* Sr2Sb2O5 [No. 62]: r2SCAN compression modulus 49 GPa
* C15H10ClNO [No. 2]: r2SCAN+rVV10 elastic shear modulus 7.3 GPa, Young's modulus of elasticity 18.5 GPa, transverse contraction ratio 0.27, theoretical density 1.52 g/cc, bulk modulus 12.6 GPa, universal elastic anisotropy (AU) 2.2